Simulation summary

compound & symmetry & system & method & remark & result \\
\hline
tetragonal sodium thiophosphate & - & - & r²SCAN & - & rms displacement along one axis at 298 K (Na) 0.197 Å; rms displacement along one axis at 298 K (P) 0.115 Å; rms displacement along one axis at 298 K (S) 0.141 Å \\
ZrGa & I41/amd & - & r²SCAN & - & plasma energy (a) 3.7 eV; plasma energy (c) 2.2 eV \\
antimony(III) telluride (Sb$_2$Te$_3$) & P-3m1 & holes & HSE06+SOC & - & Seebeck coefficient at 300 K (doping 1e+18 per cm³) 219 μV/K; Seebeck coefficient at 300 K (doping 1e+19 per cm³) 110 μV/K; Seebeck coefficient at 300 K (doping 1e+20 per cm³) 101 μV/K; Seebeck coefficient at 300 K (doping 1e+21 per cm³) 48 μV/K \\
Cr5Ge3 & I4/mcm & at 300 K & r²SCAN & metallic, and in good metals electrons carry most of the heat; the lattice part leaves out scattering by electrons, so may be too high & lattice thermal conductivity within one 100 nm grain (a) 2.6 W/(m K); lattice thermal conductivity within one 100 nm grain (b) 2.6 W/(m K); lattice thermal conductivity within one 100 nm grain (c) 1.9 W/(m K) \\
LiRh$_2$Si$_2$ & P4/mbm & - & HSE06+SOC & - & undoped conductivity over relaxation time (a, 300 K) 380 ×10¹⁸ per Ω m s; undoped conductivity over relaxation time (a, 600 K) 380 ×10¹⁸ per Ω m s; undoped conductivity over relaxation time (a, 900 K) 390 ×10¹⁸ per Ω m s; undoped conductivity over relaxation time (c, 300 K) 500 ×10¹⁸ per Ω m s; undoped conductivity over relaxation time (c, 600 K) 500 ×10¹⁸ per Ω m s; undoped conductivity over relaxation time (c, 900 K) 500 ×10¹⁸ per Ω m s \\
Ni2ZrSnO6 & R3 & at 600 K & r²SCAN+U & - & lattice thermal conductivity 6.1 W/(m K); isotopically pure lattice thermal conductivity 6.1 W/(m K); lattice thermal conductivity in 100 nm grains 4.2 W/(m K); lattice thermal diffusivity 1.8 mm²/s; isochoric heat capacity 3.44 MJ/(m³ K); heat capacity weighted anharmonic linewidth percent of frequency 3.7 \\
potassium lanthanum tetraphosphate (KLaP$_4$O$_{12}$) & P2$_1$ & - & r²SCAN & - & refractive indices for light polarised (along b) 1.593; refractive indices for light polarised (at θ = 56° from z and φ = 0° from x) 1.599; refractive indices for light polarised (at θ = 34° from z and φ = 180° from x) 1.611 \\
Sr4OI6 & P63mc & - & r²SCAN+rVV10 & - & rms displacement along one axis at 0 K (Sr) 0.048 Å; rms displacement along one axis at 0 K (O) 0.061 Å; rms displacement along one axis at 0 K (I) 0.046 Å \\